DFT results

## non-crystalline InGaZnO4, Zn atom (bonded to 4 O; 3.61 Å from the defect) at an O vacancy (charge 0; the missing O was bonded to 3 In and 1 Zn; nearest metals In at 1.3 Å, In at 2.1 Å, Zn at 2.2 Å, In at 2.9 Å and Ga at 3.0 Å)
r²SCAN results
remark: such values missed their lab check; a learned potential made the glass; the sign means little, as η is near 1
C_Q(⁶⁷Zn): -11.5 MHz
electric-field-gradient (EFG) asymmetry η: 0.99

## *SiI2CH3 → *SiICH3 + *I on Mo3Si(110) (Si-terminated)
optB88-vdW//rev-vdW-DF2 results
remark: the same calculation in rev-vdW-DF2 missed its lab check
forward barrier Ea,fwd, referenced to the adsorbed reactant: 0.18 eV

## SiOCH model surface of methylated a-SiO2 (2.8 Si-CH3/nm², 1.4 OH/nm²), reaction O-H* + CoCp2 → O-Co(C5H5)* + CpH (CoCp2 = bis(cyclopentadienyl)cobalt) at a full inhibitor layer of acetic acid (bound by AcOH + OH* → C2H3O2* + H2O; 0.7 per nm²), surface cell area 1.45 nm², p = 10 Pa
transition-state theory on rev-vdW-DF2//r2SCAN+rVV10 results
remark: not checked against measurements; from a constrained structure, not a true saddle; one patch of a glass that a learned potential made; the slab may have a lower form; the true top may be higher; with estimated vibrations
activation energy for reaction out of the adsorbed state from the Arrhenius equation at 250 °C: 1.67 eV
decadic logarithm of the rate coefficient in s⁻¹ for reaction out of the adsorbed state at 250 °C: -4.0
log10 of the backward rate constant (s⁻¹) at 250 °C: 7.7
base-10 logarithm of the reactive sticking coefficient, 250 °C: -16.1

## Co4/Rh(111), putative global minimum, unreacted with the surface
r2SCAN+rVV10 results
remark: this method missed its lab check; the slab's magnetism may be an artefact
Eb = [n E_adatom/slab − E_cluster/slab − (n − 1) E_slab]/n: 0.39 eV
energy required to detach a single atom from the cluster onto the bare surface as an isolated adatom: 0.56 eV
energy released per atom on forming the adsorbed cluster from free gas-phase atoms (positive if exothermic): 4.21 eV
ΔE of fission into supported clusters of size 2 and 2: 1.04 eV

## Ge(100)-2×1 saturated with one SH and one H per dimer (SH groups aligned on one side of the row), band of the Ge-H stretch of GeH bonded to three Ge (4 modes per cell), 1.3 nm² surface cell
rev-vdW-DF2 results
remark: not checked against measurements
IR intensity per cell from the dynamic dipole normal to the surface: 40 km/mol

## gaseous Bi(SiH3)⁻, doublet, anion of: (silyl)bismuth
ωB97X-D3(BJ) results
net Hirshfeld charge on the Bi atom: -0.62 e
silyl Hirshfeld charge: -0.38 e
Hirshfeld ρs(Bi): 0.90
spin population on the SiH3 fragment from Hirshfeld analysis: 0.10

## the (111) surface of monoclinic (P21/c) HfO2, with water at a chemical potential of -1.0 eV from a free molecule's energy at 0 K, lowest termination found
r2SCAN+rVV10 results
remark: this method missed its lab check
surface energy: 1.12 J/m²

## bcc Mo(110) / 7 atomic planes of Ta-terminated rock-salt TaN(111) / fcc Cu(111) junction, stacking sequence from the bottom, 10:9:12 surface-cell match, coherency strain at most 3.8%, relative azimuthal rotation of close-packed rows between neighbours 0° then 29°
r2SCAN + Landauer transport results
remark: this method missed its lab check on sharp joins of pure metals; an idealized interface; a lower structure may exist
areal resistance: 2.95 fΩ m²
mean reflection coefficient for electrons arriving from the bottom Mo layer: 77.4 %
mean reflection coefficient for electrons arriving from the top Cu layer: 76.5 %
ballistic Landauer conductance per unit area: 0.2606 ×10¹⁵ S/m²

## amorphous In-Ga-Zn-O (In:Ga:Zn = 1:2:1), O atom (bonded to 1 In, 1 Ga and 1 Zn at 1.77 to 2.06 Å), pristine structure from quench run 4
HSE06 on r2SCAN geometries results
remark: such values missed their lab check; a learned potential made the glass
¹⁷O QCC (C_Q): 4.54 MHz

## Si(100)-(2×1):H with one H per dimer atom, reaction Si-H* + Hf(NMe2)4 → Si-NMe2* + HfH(NMe2)3 (Hf(NMe2)4 = tetrakis(dimethylamido)hafnium) at a full inhibitor layer of butylphosphonic acid (bound by BuPO3H2 + H* → PC4H10O3* + H2; 5.1 per nm²), surface cell area 1.18 nm², p = 10 Pa
transition-state theory on optB88-vdW//r2SCAN+rVV10 results
remark: not checked against measurements; a surface atom is drawn up, over an unknown barrier; from a constrained structure, not a true saddle; other bonds change too; the final products' energy is unknown; with estimated vibrations
log10(net TOF / s⁻¹) at 150 °C, without competing reactions: -60.7
log10(net TOF / s⁻¹) at 250 °C, without competing reactions: -50.1
log10(net TOF / s⁻¹) at 350 °C, without competing reactions: -42.9

## bilayer WSi2N4 in the parallel AbBcBbA BcCaCcB configuration, site order: bottom to top, uppercase = anion
DFT-LDA results
remark: not checked against measurements
vdW gap d_vdW (atomic plane to atomic plane): 3.004 Å
change in electrostatic potential from the bottom vacuum to the top vacuum: 138.7 mV
interlayer shear frequency ωS in the rigid-layer model: 14.1 1/cm
wavenumber of the rigid-layer breathing mode: 23.2 1/cm
⟨φ⟩_top − ⟨φ⟩_bottom (layer averages of the electrostatic potential at the atoms): 135.1 mV

## aqueous species HfF2(OH)4²⁻, octahedral structure, 2S + 1 = 1
B3LYP-D4/C-PCM with 12 explicit outer waters results
mean length of the Hf–F bonds: 2.083 Å
average Hf–O distance to the hydroxo ligands: 2.100 Å
no. of H-bonds donated to outer H₂O: 4
number of solute–outer water hydrogen bonds with the solute as acceptor: 10